Calculated properties

According to hybrid DFT (HSE06), GaAl$_{2}$P$_{3}$ (110) (C222$_{1}$) (10.4 Å thin film) has an electron affinity of 4.52 eV.